With HSE06 hybrid DFT, we obtain for Ba<sub>2</sub>HgO<sub>2</sub>Br<sub>2</sub> (C2/m, monoclinic) a shortest interatomic distance of 1.988 angstrom.
With r2SCAN meta-GGA, we obtain for Pd8Cu2In (C2/m) a shortest interatomic distance of 2.627 angstrom.
With r2SCAN meta-GGA, we obtain for Sc<sub>3</sub>AsTe<sub>3</sub> (P2<sub>1</sub>/m, monoclinic) a shortest interatomic distance of 2.764 angstrom.
With r2SCAN meta-GGA, we obtain for FePt<sub>3</sub>Ga (C2/c, monoclinic) a shortest interatomic distance of 2.575 angstrom.